DFT results

Task: estimate the r2SCAN+rVV10 result for the band of the antisymmetric deformation of CH3 bonded to C (mixed with the scissor of CH2 bonded to C and N; 4 modes per cell) at the reacting site after the step O-SiMe3* + SiH2(NEt2)2 → O-SiH2(NEt2)* + SiMe3(NEt2) (earlier: SiMe3(NMe2) binds at O-H and loses NMe2 as HNMe2) on SiO$_2$(101) (α-cristobalite, 4.9 single silanols/nm²) (supercell cross-section 1.6 nm²) (remark: the product may have lower forms).
Answer: portion of the band attributable to the stated motion 73 %